Within HSE06+D3, Bi$_4$GeTe$_6$S (P$\bar{3}$m1) is found to have a magnetization M of 0.00 μB/atom.
Within r2SCAN, Tl2FeIF4 (Amm2) is found to have a magnetization M of 0.00 μB/atom.
Na$_3$Cu$_3$P$_2$ (R$\bar{3}$m) was studied in r2SCAN, where its magnetization M equals 0.00 μB/atom.
LiSi$_6$S (R$\bar{3}$m) was studied in r2SCAN, where its magnetization M equals 0.00 μB/atom.
Within r2SCAN+rVV10, AgCuHgI$_2$Br$_2$ (C2) is found to have a magnetization M of 0.00 μB/atom.
Hf$_6$RuAl$_2$ (P$\bar{6}$2m) was studied in r2SCAN, where its magnetization M equals 0.00 μB/atom.
NbO2 (P21/c) was studied in r2SCAN+rVV10, where its magnetization M equals 0.00 μB/atom.
Within r2SCAN+rVV10, NiPtP$_4$ (P2/m) is found to have a magnetization M of 0.00 μB/atom.
Within r2SCAN, perovskite NdTiO$_2$N (remark: 4f moments left out) is found to have a magnetization M of 0.00 μB/atom.
sodium hexafluorochromate(III) (Na$_3$CrF$_6$) (Fm$\bar{3}$m) was studied in r2SCAN+U (remark: the magnetic order is undecided), where its magnetization M equals 0.30 μB/atom.
WAl$_2$ (Fm$\bar{3}$m) was studied in HSE06, where its magnetization M equals 0.68 μB/atom.
Within r2SCAN, Os$_2$TiSi (Fm$\bar{3}$m) is found to have a magnetization M of 0.00 μB/atom.